Calculated properties

With r²SCAN, we obtain for HgAg₂GeS₂Te₂ (Aem2, #39) an enthalpy of formation of -0.18 eV atom⁻¹.
Calculations on NiAg₂GeSe₄ (I-4, #82) (ferromagnetic) with HSE (remark: doubtful) yield an enthalpy of formation of -0.34 eV atom⁻¹.